C18H17NO in #2 by r²SCAN+rVV10 => oxygen electric field gradient (Vzz) -15.6 ×10²¹ V/m², quadrupole asymmetry parameter for oxygen 0.14, unsigned quadrupole coupling constant (QCC) of O 9.66 MHz, max. NQR freq. (O) 2.89 MHz, nitrogen electric field gradient (Vzz) -8.87 ×10²¹ V/m², quadrupole asymmetry parameter for nitrogen 0.12
Zr2Ru5AlSi2 in P4/mbm by r²SCAN => zirconium electric field gradient (Vzz) -5.54 ×10²¹ V/m², quadrupole asymmetry parameter for zirconium 0.01, unsigned quadrupole coupling constant (QCC) of Zr 23.6 MHz, max. NQR freq. (Zr) 7.07 MHz, aluminum electric field gradient (Vzz) 0.96 ×10²¹ V/m², quadrupole asymmetry parameter for aluminum 0.00
C2PCl9 in #166 by r²SCAN+rVV10 => phosphorus electric field gradient (Vzz) -6.65 ×10²¹ V/m², quadrupole asymmetry parameter for phosphorus 0.00
Sr2ZnGe3 in Fmmm by r²SCAN => zinc electric field gradient (Vzz) 3.42 ×10²¹ V/m², quadrupole asymmetry parameter for zinc 0.04, unsigned quadrupole coupling constant (QCC) of Zn 10.1 MHz, max. NQR freq. (Zn) 3.03 MHz
TlH4Cl in #12 by r²SCAN+rVV10 => thallium electric field gradient (Vzz) 23.2 ×10²¹ V/m², quadrupole asymmetry parameter for thallium 0.03, chlorine electric field gradient (Vzz) -3.85 ×10²¹ V/m², quadrupole asymmetry parameter for chlorine 0.05, unsigned quadrupole coupling constant (QCC) of Cl 7.61 MHz, max. NQR freq. (Cl) 3.81 MHz
Sc2MgAu4Al in #166 by r²SCAN => scandium electric field gradient (Vzz) 0.42 ×10²¹ V/m², quadrupole asymmetry parameter for scandium 0.00, unsigned quadrupole coupling constant (QCC) of Sc 2.22 MHz, max. NQR freq. (Sc) 0.476 MHz, magnesium electric field gradient (Vzz) -0.40 ×10²¹ V/m², quadrupole asymmetry parameter for magnesium 0.00
La2Ni3Al9 in #15 by r²SCAN => lanthanum electric field gradient (Vzz) 1.58 ×10²¹ V/m², quadrupole asymmetry parameter for lanthanum 0.65, unsigned quadrupole coupling constant (QCC) of La 7.88 MHz, max. NQR freq. (La) 1.61 MHz
Cs2Cu2US4 in C2/m by r²SCAN+rVV10 => cesium electric field gradient (Vzz) -10.7 ×10²¹ V/m², quadrupole asymmetry parameter for cesium 0.02, unsigned quadrupole coupling constant (QCC) of Cs 0.885 MHz, max. NQR freq. (Cs) 0.190 MHz, copper electric field gradient (Vzz) -1.40 ×10²¹ V/m², quadrupole asymmetry parameter for copper 0.23